Task: estimate the DFT (PBEsol) result for the neutral point defect Cu_i in rhombohedral KB2SbO6 (#148) (40-atom supercell, elemental reference states).
Answer: formation energy 3.21 eV

Task: estimate the r2SCAN+D3(BJ) result for the point defect C_Se in 2H-WSe2 (#194) (1 in every 16 substituted).
Answer: lattice constant a 3.289 Å, lattice constant c 13.03 Å, mean distance from the doped site to its 3 nearest neighbours 2.021 Å and change in volume per atom -0.826 %

Q: What does r2SCAN meta-GGA give for Re substituting for W in TiW3 (R-3m) (1 in 24)?
A: The lattice constant a is 8.896 Å, the lattice constant c is 2.765 Å, the mean distance from the doped site to its 8 nearest neighbours is 2.724 Å and the change in volume per atom is -0.292 %.

Task: estimate the r2SCAN meta-GGA result for the point defect Ta_Zr in trigonal Hf3Zr3VBi2 (#157) (1 in every 9 substituted).
Answer: lattice constant a 7.815 Å, lattice constant c 3.768 Å, mean distance from the doped site to its 13 nearest neighbours 3.264 Å and change in volume per atom -0.856 %

Task: estimate the r2SCAN meta-GGA result for a neutral Zn vacancy (next to 4 S) in Mg2Zn4S5Te (P3) (36-atom cell).
Answer: mean outward shift of the defect site's first shell of neighbours -0.012 Å and largest shift of a host atom 0.096 Å

Q: What does HISS give for the (110) surface of SrZrPt2 (P4/mmm) (9.6 Å film)?
A: The density of states within about 0.2 eV of the Fermi level is 0.473 states/eV per atom.

Q: What does PET-OMat-S (machine-learned potential) give for the (100) surface of orthorhombic ordered Cd0.8Hg0.2S0.2Se0.8 (#44) (4.3 Å thick layer)?
A: The surface energy is 0.20 J/m².

Q: What does r2SCAN meta-GGA give for the neutral point defect V_Si (next to 2 Si and 2 Sn) in triclinic Sn5Ge3Si4 (#1) (24-atom supercell, elemental reference states) (remark: doubtful)?
A: The formation energy is 1.64 eV.